1. cesium oxide (Cs2O) (R-3m, #166), +1.5% [0001]/[1-100] shear strain: revPBE+D3(BJ) (remark: doubtful: it relaxed to a cell whose proportions differ from the given one's by over 8%) hole mass (harmonic mean over directions) 2.688 m_e, energy relative to the unstrained cell 0.068 meV/atom, shear stress 0.038 GPa
2. GeSi2N4 (P21/m), -0.5% biaxial strain in the (100) plane: DFT (PBE) energy relative to the unstrained cell 0.810 meV/atom, mean in-plane stress, positive in tension -2.167 GPa
3. KLiTa2O6 (Pmm2, #25): MACE-MPA-0 (machine-learned potential) lowest optical phonon at the zone centre (negative if imaginary) 71.63 cm⁻¹
4. FeNi2O3 (P-3m1, #164), +1.6% biaxial strain parallel to (10-10): r²SCAN+rVV10 (remark: not the ground state) net moment 1.33 μB per atom